Q: What does RPBE//rev-vdW-DF2 give for an adlayer of atomic P on Ru/Si-terminated CsCl-type RuSi(110) (0.97 nm² cell) (remark: not checked against measurements; lies above a mixture of thinner and denser layers in rev-vdW-DF2)?
A: The adlayer formation energy per adsorbate at 12.3/nm², with gaseous PH$_{3}$ and H$_{2}$ as reference states is -0.14 eV.